Q: What does PET-OMat-S (machine-learned potential) give for Cr incorporated on the Mo sublattice (next to 9 Mo, 2 Ta and 3 Ti) in Ti3TaMo8 (space group #71) (substitution level 1/24)?
A: The substitution energy is 0.42 eV.

Q: What does r²SCAN give for Ca2CdAsBi (1 0 0) (space group #36) (4.5 Å thin film)?
A: The electron affinity is 3.41 eV.

Task: estimate the r²SCAN result for ScNbGe (0 0 1) (space group #139) (14.8 Å thin film).
Answer: density of states N(E) averaged over approximately E_F ± 0.2 eV 0.792 states/eV per atom

Q: What does LDA give for Se incorporated on the Te sublattice in Cd3HgTe4 (space group #121) (substitution level 1/16) (remark: doubtful: it includes the strain energy of another functional's geometry)?
A: The substitution energy is -0.36 eV.

Q: What does vdW-DF give for BrI (space group #63)?
A: The electron effective mass m* is 1.01 mₑ.

Q: What does vdW-DF-cx give for Pb substituting for Tl in RbTlI2 (space group R-3m) (1 in 7)?
A: The net μ_spin per cell is 1 Bohr magnetons and the largest local magnetic moment (spin contribution) is 0.568 Bohr magnetons.

Q: What does GGA-PBEsol give for Al incorporated on the Ni sublattice (next to 1 Co, 1 Ge, 7 Ni and 4 Si) in CoNi7Si2Ge2 (space group #6) (substitution level 1/14)?
A: The density of states N(E) averaged over approximately E_F ± 0.4 eV is 0.476 states/eV per atom.

Task: estimate the vdW-DF2 result for orthorhombic platinum silicide.
Answer: density of states N(E) averaged over approximately E_F ± 0.4 eV 0.253 states/eV per atom